Task: estimate the harmonic transition-state theory on optB88-vdW//rev-vdW-DF2 result for decomposition of adsorbed MoO(OH)Br2 to adsorbed MoOBr2 and adsorbed OH on the Mo(321) surface (remark: the same calculation in rev-vdW-DF2 missed its lab check on barriers; further bonds break past the saddle).
Answer: log10 of the forward rate constant in s⁻¹ (200 °C) 10.1, log10 of the forward rate constant in s⁻¹ (300 °C) 10.6 and log10 of the forward rate constant in s⁻¹ (400 °C) 11.0

Q: What does harmonic transition-state theory on RPBE//rev-vdW-DF2 give for cyclo[C(CHCH2)CHCHCHCHCH]_ad + O_ad → cyclo[C(CHCH)CHCHCHCHCH]_ad + OH_ad on the (10-11) surface of Ru?
A: The log10 of the forward rate constant in s⁻¹ (200 °C, per site at unit coverages) is -1.6, the log10 of the forward rate constant in s⁻¹ (300 °C, per site at unit coverages) is 1.0, the log10 of the forward rate constant in s⁻¹ (400 °C, per site at unit coverages) is 2.9 and the log10 of the backward rate constant in s⁻¹ (300 °C, per site at unit coverages) is 4.5.

Task: estimate the harmonic transition-state theory on rev-vdW-DF2 result for the reaction Rh(EtCp)* → Rh(cyclo[C(CHCH3)CHCHCHCH])* + H* on Rh(211) (remark: this method missed its lab check on barriers).
Answer: log10 of the forward rate constant in s⁻¹ (200 °C) 8.2, log10 of the forward rate constant in s⁻¹ (300 °C) 9.1, log10 of the forward rate constant in s⁻¹ (400 °C) 9.7 and log10 of the backward rate constant in s⁻¹ (300 °C, per site at unit coverages) 5.1

Task: estimate the harmonic transition-state theory on RPBE//rev-vdW-DF2 result for *C2H5 → *C2H4 + *H over Ir(211).
Answer: log10 of the forward rate constant in s⁻¹ (200 °C) 9.9, log10 of the forward rate constant in s⁻¹ (300 °C) 10.4, log10 of the forward rate constant in s⁻¹ (400 °C) 10.9 and log10 of the backward rate constant in s⁻¹ (300 °C, per site at unit coverages) 4.9

Task: estimate the harmonic transition-state theory on rev-vdW-DF2 result for the reaction Al(C2H5)2(Cp)* → Al(C2H5)(Cp)* + C2H5* on Al/Rh-terminated RhAl(110) (remark: this method missed its lab check on barriers).
Answer: log10 of the forward rate constant in s⁻¹ (200 °C) 10.8, log10 of the forward rate constant in s⁻¹ (300 °C) 11.2, log10 of the forward rate constant in s⁻¹ (400 °C) 11.4, log10 of the backward rate constant in s⁻¹ (300 °C, per site at unit coverages) 8.4 and log10 of the reaction probability per collision from the gas (300 °C) 0.0